1. hexagonal InGaO₃ (P6₃/mmc), -0.75% uniaxial strain parallel to [11-20]: DFT-r2SCAN static dielectric constant ε0 11.7
2. B2 YRh (Pm-3m): DFT (LDA) DOS near EF (about ±0.2 eV) 0.524 states/eV per atom, mean Fermi velocity ⟨vF⟩ 4.842 10⁵ m/s
3. PbB₂Se₄ (I422): DFT-PBEsol enthalpy of formation -0.23 eV/atom
4. LuH₂I (R-3m): r²SCAN+D3(BJ) enthalpy of formation -1.09 eV/atom
5. Rb₂LiBi (Cmcm): DFT-HSE06 (remark: doubtful) directionally averaged hole effective mass (harmonic mean) 2.132 m_e
6. Ag₂In₂SeSTe₂ (C2): r²SCAN+D3(BJ) (remark: doubtful: it includes the strain energy of another functional's geometry) enthalpy of formation -0.42 eV/atom
7. BeZnHg₄Se₄Te₂ (Cm), under an applied pressure of 4 GPa: DFT-PBEsol lowest q = 0 optical phonon frequency ν_opt (minus sign if imaginary) 15.80 cm^-1
8. CdHgZn2Se4 (I-4): DFT-HSE06 volume per atom 26.0 Å³/atom